DFT results

At the PBE level, GaAl2BNP3 (space group Amm2) (remark: doubtful: it includes the strain energy of another functional's geometry) shows an enthalpy of mixing ΔH_mix from the Amm2 end members Ga3BNP3 and Al3BNP3 of 18.23 meV atom⁻¹.